Computed values

formula & theory & remark & adsorption energy referenced to the isolated gas-phase atom (negative if bound) [eV] \\
\hline
single Mo adatom atop a coherently strained W monolayer on Mo(110) & r2SCAN+rVV10 & this method missed its lab check on metal adatoms; the added element's arrangement is assumed & -5.271 \\
single W adatom atop a coherently strained Pt monolayer on W(110) & r2SCAN+rVV10 & this method missed its lab check on metal adatoms; the added element's arrangement is assumed & -5.104 \\
single Ru adatom on a pseudomorphic Pt bilayer on Ru(0001) & RPBE & the same calculation in r2SCAN+rVV10 missed its lab check on metal adatoms; the adatom is metastable, as it's lower once it enters or rearranges the surface; the added element's arrangement is assumed & -3.796 \\
isolated Mo adatom on Ta(110) with 25% Zr in the top layer & RPBE & the same calculation in r2SCAN+rVV10 missed its lab check on metal adatoms; the added element's arrangement is assumed & -4.803 \\
isolated Mo atom on Cu(100) precovered with 1/4 monolayer of S & r2SCAN+rVV10 & this method missed its lab check on metal adatoms; the adatom is metastable, as it's lower once it enters or rearranges the surface; functionals disagree on its spin; the added element's arrangement is assumed & -3.484 \\
single Mo adatom on one pseudomorphic layer of Pt grown on Ir(111) & RPBE & the same calculation in r2SCAN+rVV10 missed its lab check on metal adatoms; functionals disagree on its spin; the added element's arrangement is assumed & -2.965 \\
one Co atom adsorbed on clean p(2×2)-reconstructed Si(100) with asymmetric dimers & HSE06+D3(BJ)//r2SCAN+rVV10 & the same calculation in r2SCAN+rVV10 missed its lab check on metal adatoms; the adatom is metastable, as it's lower once it enters or rearranges the surface; it lies within the top layers, so is no ordinary adatom; D3's coefficients switch near this geometry & -1.921 \\
a single Co adatom on bare TiN(100) & rev-vdW-DF2 & the same calculation in r2SCAN+rVV10 missed its lab check on metal adatoms; functionals disagree on its spin & -2.702 \\
single Ir atom adsorbed on Rh(111) at a biaxial strain of −1.5% & r2SCAN+rVV10 & this method missed its lab check on metal adatoms; functionals disagree on its spin; the slab's magnetism may be an artefact & -5.073 \\
platinum adatom on aluminum (111) & RPBE & the same calculation in r2SCAN+rVV10 missed its lab check on metal adatoms & -5.637 \\
adsorbed O monomer on the clean (0001) surface of beta-Si$_{3}$N$_{4}$ & PBEsol & not checked against measurements; the surface is metastable, as it has a lower form & -4.464 \\
ruthenium adatom on nickel (100) & r2SCAN+rVV10 & this method missed its lab check on metal adatoms & -5.344 \\